Q: What does LAK on r²SCAN geometries give for an O atom (of a hydroxyl; neighbours Zn at 2.09 Å (which has 4 O), In at 2.28 Å (6 O), In at 2.52 Å (6 O); H at 0.977 Å; 0.98 Å from the defect) at interstitial H (charge +1; as a hydroxyl; nearest metals Zn at 2.4 Å, Zn at 2.6 Å, In at 2.7 Å, Ga at 3.0 Å and In at 3.0 Å) in amorphous InGaZnO₄ quenched at 270 K/ps (remark: such values missed their lab check; a learned potential made the glass; includes a lasting rearrangement of the glass; the sign means little, as η is near 1)?
A: The quadrupole coupling C_Q of ¹⁷O is -5.20 MHz and the field-gradient asymmetry η is 0.80.